DFT results

CsNO2 in P3121 by DFT-r2SCAN => hole self-trapping energy 1.60 eV, depth of the hole polaron level 3.14 eV